[LAK on r2SCAN geometries] amorphous InGaZnO4 of low density (5.24 g/cm³), O atom (neighbours Zn at 1.95 Å (which has 3 O), Ga at 1.97 Å (5 O), Zn at 2.02 Å (5 O), In at 2.26 Å (4 O); H at 2.12 Å; 2.12 Å from the defect) at an O vacancy with one H 3.9 Å away (charge 0; as H on metal; the missing O was bonded to 1 In, 2 Ga and 1 Zn; the metals nearest to the vacant site are In at 2.0 Å, Zn at 2.3 Å, Zn at 2.4 Å, In at 2.6 Å and Zn at 3.5 Å) (remark: a learned potential made the glass; it may ionize in a larger cell; this form is never the stable one in HSE06): spin-up minus spin-down s-electron count in the atomic PAW sphere = 0.009 electrons, p-projected spin density integrated over the atomic PAW sphere = 0.055 electrons